First-principles data

Compound  Space group  Theory  Result
Na3AgU2Te6  C2/m  r²SCAN+rVV10  hole mass (at 4° from a) 3.6 m_e; hole mass (along b) 5.4 m_e; hole mass (at 4° from the normal to the ab plane) 31 m_e
Zn$_2$TiON$_2$  Cmc2$_1$, #36  r²SCAN  mean Bader charge (Zn) 1.14 e; mean Bader charge (Ti) 2.08 e; mean Bader charge (O) -1.31 e; mean Bader charge (N) -1.53 e
Sr$_6$AlMo$_3$O$_{14}$  C2, #5  r²SCAN+U  field gradient Vzz (Al) -1.08 ×10²¹ V/m²; field gradient's asymmetry (Al) 0.90; quadrupole coupling size (Al) 3.84 MHz; highest NQR line (Al) 1.03 MHz
TaNbFe  Ima2  r²SCAN  calculated band gap 0.0 eV